Computed values

We ran r2SCAN on Pb4SSeTe2 [No. 160] and found that its mean electron mass is 0.67 electron masses.
We ran r2SCAN on NiAlSn [No. 216] and found that its resistivity at 300 K is 5.9 μΩ cm.
We ran r2SCAN on NaLiSrSiO4 [No. 82] ((001) in-plane biaxial strain of -2%) and found that its lowest optical phonon at the zone centre (negative if imaginary) is 144.6 cm⁻¹, its mean electronic relative permittivity is 2.812, its long-wavelength refractive index (mean over directions) is 1.677 and its birefringence (extraordinary less ordinary index) is 0.019.
We ran SevenNet-l3i5 (machine-learned potential) on CaLaZn [I4mm] and found that its shear modulus (Hill average) is 10.04 GPa, its Young's modulus (Hill average) is 26.18 GPa, its elastic constant C11 is 43.19 GPa, its elastic constant C12 is 20.53 GPa, its elastic constant C13 is 18.17 GPa and its elastic constant C33 is 20.24 GPa.
When Sc3Ru2Rh [No. 164] is calculated with r2SCAN, the calculated band gap is 0.00 eV.
We ran LDA on MgZn7S2O6 [P3m1] and found that its energy of formation is -1.64 eV per atom.
When WV3S8 [No. 187] is calculated with HSE06+D3(BJ), the density of states within about 0.4 eV of the Fermi level is 0.077 states/eV per atom, the spin polarisation near the Fermi level is -58.66 %, the shear modulus (Hill average) is 45.30 GPa, the Young's modulus (Hill average) is 110.6 GPa, the elastic constant C11 is 226.1 GPa and the elastic constant C12 is 61.11 GPa.
When HfAgGa2 [No. 123] is calculated with HSE06, the calculated band gap is 0.00 eV.
We ran r2SCAN on β-HgS [F-43m] (+1.2% shear strain between [110] and [001]) and found that its lowest optical phonon at the zone centre (negative if imaginary) is 156.0 cm⁻¹.
We ran r²SCAN+rVV10 on Co3PtGeSi3 [No. 146] and found that its volume is 11.7 Å³ per atom.
We ran HSE06 on CsRbLi4Sb2 [Pmm2] and found that its mean electron mass is 0.25 electron masses.
When Ba2CaScSb2 [No. 115] is calculated with r2SCAN, the volume is 35.2 Å³ per atom.
When SnGe2C [No. 160] is calculated with LDA, the volume is 18.4 Å³ per atom.
When Nb3Cu [Cmmm] is calculated with PBEsol, the transverse speed of sound in a polycrystal is 2.335 km/s and the elastic Debye temperature is 310.9 K.
We ran LDA on Ba2GaTe4 [No. 11] (remark: doubtful: it includes the strain energy of another functional's geometry) and found that its energy of formation is -1.11 eV per atom.
We ran HSE06 on HfScZn2 [Fm-3m] (on the lattice of HfTiZn2) and found that its calculated band gap is 0.00 eV.
When SrMgS2O8 [No. 148] is calculated with HSE06, the calculated band gap is 8.22 eV.
When BaAuAgGe2 [No. 22] is calculated with HISS+SOC, the calculated band gap is 0.00 eV.
We ran r²SCAN+SOC on CdCN2 [R-3m] and found that its calculated band gap is 0.00 eV.
When Sn2Sc2Se5 [No. 164] is calculated with rVV10, the elastic constant C44 is 13.32 GPa and the Poisson's ratio (Hill average) is 0.299.
We ran HISS on Ga2TeSH2 [No. 1] and found that its calculated band gap is 2.50 eV.
We ran HSEsol on RhPt5 [No. 12] (+1.2% uniaxial deformation along [100]) and found that its volume is 14.6 Å³ per atom.
We ran PBEsol+DMFT on VGaO2 [No. 166] and found that its largest lasting moment of a d shell in the paramagnet is 0.960 μB, its largest instantaneous moment of a d shell is 1.866 μB and its mass enhancement of the quasiparticles is 2.419.
When NbRu2Mn [No. 225] is calculated with PBEsol, the net moment is 1.01 μB per atom.